Calculated properties

GGA-PBE predicts that aluminum substituting for silicon in cobalt silicide CoSi₂ in I4/mmm (under -1.2% of biaxial strain in the (001) plane, 1 in 16) has a density of states within about 0.4 eV of the Fermi level of 0.403 states/eV per atom. GGA-PBE gives CaPdPb in P-62m a density of states within about 0.4 eV of the Fermi level of 0.437 states/eV per atom. GGA-PBE predicts that the Ta-Nb-W compound TaNbW₂ in P2/m has a density of states within about 0.4 eV of the Fermi level of 0.719 states/eV per atom, a shear modulus (Hill average) of 75.96 GPa and a Young's modulus (Hill average) of 206.3 GPa. optB88-vdW gives a neutral vacant oxygen site in ruthenium oxide RuO₂ in P4₂/mnm (24-atom cell) a density of states within about 0.4 eV of the Fermi level of 0.679 states/eV per atom. GGA-PBE gives the Ni-Mg-Sn compound Ni₂MgSn in Fm-3m a density of states within about 0.4 eV of the Fermi level of 0.532 states/eV per atom. LDA predicts that Ta substituting for Ti in HfTiSi2 in Pmc21 (25% Ta) (remark: doubtful: the average over energy may be far from the value at the Fermi level itself, and can even change the other way) has a density of states within about 0.4 eV of the Fermi level of 0.378 states/eV per atom. r²SCAN predicts that As1 Ga2 N1 in R3m has a density of states within about 0.4 eV of the Fermi level of 0.093 states/eV per atom. GGA-PBEsol predicts that a neutral vacant tellurium site (site 1 of 4) in indium telluride In₂Te₃ in Immm (30-atom cell) has a density of states within about 0.4 eV of the Fermi level of 0.480 states/eV per atom. r²SCAN predicts that a neutral vacant thorium site in Th-Pt compound ThPt₂ in Fd-3m (24-atom cell) has a density of states within about 0.4 eV of the Fermi level of 0.537 states/eV per atom. GGA-PBE gives WRuSi in P-62m a density of states within about 0.4 eV of the Fermi level of 0.866 states/eV per atom. GGA-PBE gives TaNbC2 in Pmm2 a density of states within about 0.4 eV of the Fermi level of 0.762 states/eV per atom. TPSS gives a neutral vacant gallium site in Mn-Ga-Al-Sn compound Mn₂GaAlSn₂ in P4mm (24-atom cell) a density of states within about 0.4 eV of the Fermi level of 0.657 states/eV per atom, a spin polarisation near the Fermi level of -22.85 %, a net spin moment of the cell of 22.7 μB and a largest spin moment on one atom of 2.989 μB. r²SCAN gives boron substituting for carbon (site 1 of 3) in hafnium zirconium carbide Hf₄ZrC₅ in R-3m (20% B) a density of states within about 0.4 eV of the Fermi level of 0.162 states/eV per atom. RPBE predicts that the niobium tungsten carbide Nb₅W₃C₈ in I4/mmm has a density of states within about 0.4 eV of the Fermi level of 0.429 states/eV per atom. GGA-PBEsol gives silver substituting for nickel in Fe-Co-Ni compound Fe₂CoNi₂ in I4/mmm (1 in 10) a density of states within about 0.4 eV of the Fermi level of 1.115 states/eV per atom, a spin polarisation near the Fermi level of -29.90 %, a net spin moment of the cell of 37.5 μB and a largest spin moment on one atom of 2.519 μB. GGA-PBE predicts that a neutral Zr vacancy in ZrTiSi2 in Pmc21 (32-atom cell) has a density of states within about 0.4 eV of the Fermi level of 0.462 states/eV per atom.